DFT results

## In5N4P (R3m), at 20 GPa
r2SCAN-L results
cell volume per atom: 15.3 A^3/atom

## rhombohedral ordered In0.5Al0.5P0.5Sb0.5 (R3m), lattice parameters set to InGaPSb values
PBEsol results
lowest zone-center optical phonon frequency (negative if imaginary): 29.73 cm⁻¹

## half-Heusler LiInGe
r2SCAN results
lattice parameter along the a axis: 6.312 Å
calculated density: 5.134 g/cc
mean distance to the closest neighbouring atom: 2.733 Å
observed: a = 6.304 Å (MgAgAs type)

## BaTe (P63/mmc), at 1.5 GPa
MGGAC results
theoretical lowest direct bandgap: 2.469 eV

## monoclinic Cd1 I6 Sr2 (C2/m)
DSH results
theoretical bandgap: 4.43 eV

## hexagonal B1 I3 (P63/m), at 8 GPa
PET-OMat-S+D3(BJ) (machine-learned potential) results
remark: without LO-TO splitting
top zone-centre optical mode: 718 cm⁻¹

## cubic C1 Co3 Sc1 (Pm-3m), lattice parameters set to ScRh3C values
LDA results
DOS within ~0.2 eV of EF: 0.679 states/eV per atom
highest spin magnetic moment among all atomic sites: 0.000 μ_B

## rhombohedral Li1 Se3 Ta1 (R3c)
PBEsol results
formation energy per atom: -0.77 eV atom⁻¹

## monoclinic ordered K0.5Rb1.5PdO2 (Cm)
PBEsol results
cell volume per atom: 17.1 A^3/atom

## LaTaSi (P4/nmm)
PET-OMAD-S (machine-learned potential) results
elastic stiffness constant C11: 91.72 GPa
elastic stiffness constant C12: 133.3 GPa
elastic stiffness constant C13: 41.48 GPa
elastic stiffness constant C33: 76.38 GPa
elastic stiffness constant C44: 18.49 GPa

## Hg5Se4Te (R3m)
Stillinger-Weber (force field) results
cell volume per atom: 29.2 A^3/atom

## monoclinic Ba1 Nb1 O8 P2 (C2/m)
r2SCAN results
lowest zone-center optical phonon frequency (negative if imaginary): 61.26 cm⁻¹